DFT results

Task: estimate the r²SCAN result for TaNbCrMn [P4mm].
Answer: volume dependence of the magnetic moment, ∂ln m/∂ln V 4.19 and B 218 GPa

Q: What does r²SCAN give for tetragonal Nb5VMo4 [No. 123]?
A: The volume dependence of the magnetic moment, ∂ln m/∂ln V is 7.71 and the B is 190 GPa.

Q: What does r²SCAN give for Cu2NiSnSe4 [C2]?
A: The volume dependence of the magnetic moment, ∂ln m/∂ln V is 0.71 and the B is 63.4 GPa.

Task: estimate the r²SCAN result for tetragonal FePd4PtP [No. 123].
Answer: volume dependence of the magnetic moment, ∂ln m/∂ln V 0.16 and B 194 GPa

Q: What does r²SCAN give for monoclinic V5Te4 [No. 12]?
A: The volume dependence of the magnetic moment, ∂ln m/∂ln V is 0.79 and the B is 50.4 GPa.

Q: What does r²SCAN give for tetragonal V4MoSb4 [No. 87]?
A: The volume dependence of the magnetic moment, ∂ln m/∂ln V is 3.26 and the B is 59.7 GPa.

Q: What does r²SCAN give for monoclinic Ca4GaBi [No. 15]?
A: The volume dependence of the magnetic moment, ∂ln m/∂ln V is -0.09 and the B is 26.3 GPa.

Task: estimate the r²SCAN result for Ba4Sr5 [I4/mmm].
Answer: volume dependence of the magnetic moment, ∂ln m/∂ln V -0.03 and B 9.8 GPa

Task: estimate the r²SCAN result for Y2CoPt3Si4 [P-4m2].
Answer: volume dependence of the magnetic moment, ∂ln m/∂ln V 2.01 and B 159 GPa

Task: estimate the r²SCAN result for orthorhombic MoCoNi6 [No. 38].
Answer: volume dependence of the magnetic moment, ∂ln m/∂ln V 1.48 and B 228 GPa

Q: What does r²SCAN give for SrCo4Al8 [I4/mmm]?
A: The volume dependence of the magnetic moment, ∂ln m/∂ln V is 1.85 and the B is 114 GPa.

Q: What does r²SCAN give for tetragonal ScMn2Pt9 [No. 123]?
A: The volume dependence of the magnetic moment, ∂ln m/∂ln V is 0.48 and the B is 223 GPa.

Q: What does r²SCAN give for orthorhombic FeCoB [No. 51]?
A: The volume dependence of the magnetic moment, ∂ln m/∂ln V is 0.64 and the B is 247 GPa.

Q: What does r²SCAN give for Mg5Ti [Pmma]?
A: The volume dependence of the magnetic moment, ∂ln m/∂ln V is 1.39 and the B is 46.4 GPa.

Task: estimate the r²SCAN result for monoclinic MnCu5 [No. 12].
Answer: volume dependence of the magnetic moment, ∂ln m/∂ln V 0.37 and B 144 GPa

Task: estimate the r²SCAN result for orthorhombic Sr2GaZrS5 [No. 36].
Answer: volume dependence of the magnetic moment, ∂ln m/∂ln V 2.34 and B 51.5 GPa

Task: estimate the r²SCAN result for TiTaPd2 [P4/mmm].
Answer: volume dependence of the magnetic moment, ∂ln m/∂ln V 1.11 and B 192 GPa

Task: estimate the r²SCAN result for tetragonal TaCo5Ga4 [No. 123].
Answer: volume dependence of the magnetic moment, ∂ln m/∂ln V 2.67 and B 174 GPa

Q: What does r²SCAN give for La2ZnGa2 [C2/m]?
A: The volume dependence of the magnetic moment, ∂ln m/∂ln V is 1.11 and the B is 56.2 GPa.

Task: estimate the r²SCAN result for orthorhombic ErMnSi [No. 62] (remark: 4f moments left out).
Answer: volume dependence of the magnetic moment, ∂ln m/∂ln V 0.73 and B 87.9 GPa

Task: estimate the r²SCAN+U result for orthorhombic Mn2FeO5 [No. 63].
Answer: volume dependence of the magnetic moment, ∂ln m/∂ln V 0.43 and B 167 GPa

Q: What does r²SCAN give for tetragonal CoRh5Ir2 [No. 139]?
A: The volume dependence of the magnetic moment, ∂ln m/∂ln V is 0.92 and the B is 285 GPa.

Q: What does r²SCAN give for hexagonal Ta2Co12P7 [No. 174]?
A: The volume dependence of the magnetic moment, ∂ln m/∂ln V is 0.67 and the B is 247 GPa.

Q: What does r²SCAN give for cubic Ti3Zn2O [No. 213]?
A: The volume dependence of the magnetic moment, ∂ln m/∂ln V is 2.14 and the B is 153 GPa.